Q: What does r²SCAN on HSE06 geometries give for C_i in monoclinic HfO2 (charge -1, spin 1/2, about C1 symmetry, nucleus: O with 1 C at 1.43 Å and 3 Hf at 2.10 to 2.28 Å, 1.43 Å from the atom with the most spin) (remark: this charge is never the stable one)?
A: The quadrupole coupling eQVzz/h of ¹⁷O is -5.06 MHz and the net spin on the atom (in its Voronoi cell) is 0.137 electrons.

Task: estimate the r²SCAN on HSE06 geometries result for Hf on Si's site next to a vacancy of O in alpha-quartz SiO2 (P3221) (charge +1, spin 1/2, about C1 symmetry, nucleus: O with 1 Si at 1.62 Å and 1 Hf at 1.88 Å, 4.02 Å from the atom with the most spin) (remark: this charge is never the stable one).
Answer: quadrupole coupling eQVzz/h of ¹⁷O -2.97 MHz and net spin on the atom (in its Voronoi cell) 0.003 electrons

Q: What does r²SCAN on HSE06 geometries give for V_Al in corundum (Al2O3) (charge +1, spin 1, about C1 symmetry, nucleus: O with 4 Al at 1.86 to 2.07 Å, 2.28 Å from the atom with the most spin) (remark: the state is in doubt)?
A: The quadrupole coupling eQVzz/h of ¹⁷O is 3.40 MHz and the net spin on the atom (in its Voronoi cell) is 0.155 electrons.